| Formula | Symmetry | System | Method | Remark | Result |
|---|---|---|---|---|---|
| FeN2 | Pnnm | Zn substituting for Fe, 1 in 8 | GGA-PBEsol | - | substitutional energy 1.44 eV |
| SnBGe10 | No. 1 | widely separated impurity pair | DFT-LDA | doubtful: it includes the strain energy of another functional's geometry | pair association energy (negative favors association) 0.124 eV |
| Rh2AgSe4 | I41/amd | - | HSE12 | - | density of electronic states g(E) within roughly 0.4 eV on either side of the Fermi level 0.375 states/eV per atom |
| AlNb2C MAX phase | - | Mn substitutional on Al (Mn_Al), site fraction 1/8 | r2SCAN meta-GGA | - | density of electronic states g(E) within roughly 0.4 eV on either side of the Fermi level 0.380 states/eV per atom; near-EF spin polarization 1.85 %; total spin magnetic moment of the cell 4.048 Bohr magnetons; maximum local spin moment 4.165 Bohr magnetons |
| Zn7Se5Te2 | R3m | neutral Se interstitial, 42-atom cell, from the pure elements | vdW-DF-C09 | doubtful: it includes the strain energy of another functional's geometry | energy of formation 1.83 eV |
| CuRh5Fe4 | No. 123 | (101)-oriented surface, 8.8 Å thin film | HISS | doubtful: it includes the strain energy of another functional's geometry | surface energy per unit area 2.34 J/m2 |
| In2S | P31m | - | N12-SX | - | calculated VBM–CBM gap 0.00 eV |
| Ga6NiCa | No. 123 | Cd substitutional on Ga (Cd_Ga) (5-fold site), site fraction 1/24 | DFT-LDA | doubtful: it includes the strain energy of another functional's geometry | substitutional energy 0.57 eV |